Simulation summary

At the harmonic free energies on RPBE//rev-vdW-DF2 level, surface-bound NH3 on the (0001) facet of ruthenium (surface cell area 1.02 nm²) (remark: rough, and ignores reactions) shows an equilibrium coverage (200 °C, under 10 Pa of NH3) of 0.0 per nm², an equilibrium coverage (300 °C, under 10 Pa of NH3) of 0.0 per nm² and an equilibrium coverage (400 °C, under 10 Pa of NH3) of 0.0 per nm².

According to r2SCAN with semicore states, a Zn atom (bonded to 4 O at 1.88 to 1.99 Å) in non-crystalline In–Ga–Zn oxide with [In]:[Ga]:[Zn] = 1:1:4 (no defects, quench #4) (remark: such values missed their lab check; a learned potential made the glass) has a quadrupole coupling C_Q of ⁶⁷Zn of 13.9 MHz.